First-principles data

Within DFT-PBEsol, Cu3IrMg4 (space group P4/mmm, #123) (remark: without LO-TO splitting) is found to have a highest-frequency Γ mode without LO–TO splitting of 318 cm⁻¹.

Within DFT (r2SCAN), ZnPdNiLa2 (space group Imm2, #44) is found to have a ΔE_f of -0.52 eV atom⁻¹.

Within hybrid DFT (HSE06), Ag2MnGaSe4 (space group Aem2) is found to have a calculated energy band gap of 0.00 eV.

Fe3Se2 (space group Cmcm, #63) was studied in DFT-PBEsol, where its average distance from each atom to its closest neighbor equals 2.374 Å, its a-axis length equals 3.395 Å, its unit-cell parameter c equals 6.847 Å and its average distance from the Fe site to its first coordination shell equals 2.533 Å.

Within hybrid DFT (HSE06), MgCdS2 (space group Amm2) is found to have a theoretical density of 3.237 g/cm^3, an average distance from each atom to its closest neighbor of 2.465 Å, an a-axis length of 4.321 Å, a lattice parameter b of 8.726 Å, a unit-cell parameter c of 10.93 Å and an average S-site bond length (4 nearest neighbors) of 2.520 Å.

BeCN2 (space group I-42d) (-0.75% biaxial strain in the (001) plane) was studied in mBEEF, where its electron band mass equals 0.93 m_e.

Within DFT-PBEsol, BaSc2Te4O12 (space group P-1) (-3.6% uniaxial strain along [100]) is found to have a strong-absorption onset (α = 10 μm⁻¹) of 3.738 eV, a spectral reflectance at 589 nm of 14.73 %, an index of refraction at 589 nm of 2.245, an imaginary part of the refractive index at 589 nm of 0.000, an index of refraction at 193 nm of 1.970 and an imaginary part of the refractive index at 193 nm of 1.389.

Within DFT-PBEsol, Cd2LaSiN (space group Cmcm, #63) is found to have a cell volume per atom of 19.3 Å³ per atom.